According to r²SCAN, Sn3C6Si in R3m, No. 160 has an atomic volume of 13.1 Å^3/atom.